At the r2SCAN meta-GGA level, MgPd4Al3 [#123] shows an average QTAIM atomic volume of Mg of 5.1 Å^3, an average QTAIM atomic volume of Pd of 22.3 Å^3 and an average QTAIM atomic volume of Al of 7.2 Å^3.